Calculated properties

| crystal | space group | functional | result | experiment |
|---|---|---|---|---|
| rhombohedral PbGeF₆ | R-3m | r2SCAN | crystallographic density D_x 6.40 g/cm3; cohesive energy (E_coh) 4.18 eV/atom | - |
| cubic PbYNa | F-43m | r2SCAN | crystallographic density D_x 5.45 g/cm3; energy above the lowest-energy combination of other phases 148 meV atom⁻¹; cohesive energy (E_coh) 3.05 eV/atom | - |
| BaMn3S4 | P2/c | PBE | crystallographic density D_x 3.67 g/cm3; energy above the lowest-energy combination of other phases -4 meV atom⁻¹; cohesive energy (E_coh) 4.29 eV/atom | - |
| trigonal FeI₂ (iron diiodide) | P-3m1 | r2SCAN+rVV10 | crystallographic density D_x 5.44 g/cm3; energy above the lowest-energy combination of other phases 40 meV atom⁻¹; cohesive energy (E_coh) 2.92 eV/atom | density 5315 kg/m³ (hexagonal, 298 K), cohesive energy 2.47 eV per atom (heats of formation) |
| triclinic La₄O₄Se₃ | P-1 | r2SCAN+rVV10 | crystallographic density D_x 6.16 g/cm3; energy above the lowest-energy combination of other phases 9 meV atom⁻¹; cohesive energy (E_coh) 6.46 eV/atom | La4O4Se3 (Amm2): density 6.1 g/cm³ (single crystal, X-ray diffraction) |
| TiFeCo4Si2 | P4/mmm | r2SCAN | crystallographic density D_x 7.25 g/cm3; energy above the lowest-energy combination of other phases 15 meV atom⁻¹; cohesive energy (E_coh) 5.23 eV/atom; DOS(E_F) 0.15 per eV per atom | - |
| K2BaS2 | P-3m1 | r2SCAN | crystallographic density D_x 2.83 g/cm3; energy above the lowest-energy combination of other phases 48 meV atom⁻¹; cohesive energy (E_coh) 3.61 eV/atom | - |
| triclinic InTl₂BSe₆ | P1 | r2SCAN+rVV10 | crystallographic density D_x 6.19 g/cm3; energy above the lowest-energy combination of other phases 59 meV atom⁻¹; cohesive energy (E_coh) 3.34 eV/atom | - |
| Li2TiO3 | P4/nmm | r2SCAN | crystallographic density D_x 2.65 g/cm3; energy above the lowest-energy combination of other phases 95 meV atom⁻¹; cohesive energy (E_coh) 5.50 eV/atom | Li2TiO3 (C2/c): density 3.42 g/cm³ |
| RbGdSiS4 | P21 | r2SCAN+rVV10 | crystallographic density D_x 3.72 g/cm3; energy above the lowest-energy combination of other phases -43 meV atom⁻¹; cohesive energy (E_coh) 4.83 eV/atom | RbGdSiS4 (orthorhombic): density 3.696 g/cm³ (single crystal, calculated from X-ray cell) |
| orthorhombic GaCo₂Lu₂ | Immm | r2SCAN | crystallographic density D_x 10.35 g/cm3; energy above the lowest-energy combination of other phases 29 meV atom⁻¹; cohesive energy (E_coh) 4.56 eV/atom; DOS(E_F) 0.71 per eV per atom | - |
| hexagonal Mn₂SrBaO₆ | P-6m2 | r2SCAN+U | crystallographic density D_x 5.47 g/cm3; energy above the lowest-energy combination of other phases 38 meV atom⁻¹ | - |
| tetragonal TaCrSr₂O₆ | I4/m | r2SCAN | crystallographic density D_x 6.84 g/cm3; energy above the lowest-energy combination of other phases -72 meV atom⁻¹; cohesive energy (E_coh) 6.37 eV/atom | - |
| TiTaO4 | P2/c | r2SCAN | crystallographic density D_x 7.23 g/cm3; energy above the lowest-energy combination of other phases 8 meV atom⁻¹; cohesive energy (E_coh) 7.14 eV/atom; DOS(E_F) 0.04 per eV per atom | - |
| Th7B2C3 | P2/m | r2SCAN | crystallographic density D_x 10.62 g/cm3; energy above the lowest-energy combination of other phases 25 meV atom⁻¹; cohesive energy (E_coh) 6.74 eV/atom; DOS(E_F) 0.77 per eV per atom | - |
| Si2O3(SO4) | C2 | PBE | crystallographic density D_x 2.17 g/cm3; energy above the lowest-energy combination of other phases -8 meV atom⁻¹; cohesive energy (E_coh) 5.50 eV/atom | - |
| monoclinic Tl₄OCNCl₃ | Cm | r2SCAN | crystallographic density D_x 5.94 g/cm3; energy above the lowest-energy combination of other phases 64 meV atom⁻¹; cohesive energy (E_coh) 3.64 eV/atom | - |
| monoclinic MgNa₂GeS₄ | Pc | r2SCAN+rVV10 | crystallographic density D_x 2.60 g/cm3; cohesive energy (E_coh) 3.70 eV/atom | - |
| tetragonal Mn₂CsAsS | I4mm | PBE | crystallographic density D_x 4.74 g/cm3; energy above the lowest-energy combination of other phases -9 meV atom⁻¹; cohesive energy (E_coh) 3.53 eV/atom | - |
| monoclinic Li₆CuO₁₀ | Cm | PBE | crystallographic density D_x 2.78 g/cm3; energy above the lowest-energy combination of other phases 43 meV atom⁻¹; cohesive energy (E_coh) 3.68 eV/atom; DOS(E_F) 0.24 per eV per atom | - |
| K2CuFeCl6 | P21 | r2SCAN+rVV10 | crystallographic density D_x 2.99 g/cm3; energy above the lowest-energy combination of other phases 12 meV atom⁻¹; cohesive energy (E_coh) 3.42 eV/atom; DOS(E_F) 0.75 per eV per atom | - |
| Zr5Al3 | I4/mcm | r2SCAN | crystallographic density D_x 5.38 g/cm3; energy above the lowest-energy combination of other phases 23 meV atom⁻¹; cohesive energy (E_coh) 5.33 eV/atom; DOS(E_F) 0.64 per eV per atom | Zr5Al3 (phase not stated): density 5.392 g/cm³ (X-ray density) |
| Y2Ta2Co15 | R-3m | r2SCAN | crystallographic density D_x 9.39 g/cm3; energy above the lowest-energy combination of other phases 51 meV atom⁻¹; cohesive energy (E_coh) 5.06 eV/atom; DOS(E_F) 0.66 per eV per atom | - |
| tetragonal TlKOF₂ | P4/mmm | r2SCAN | crystallographic density D_x 5.79 g/cm3; cohesive energy (E_coh) 3.42 eV/atom | - |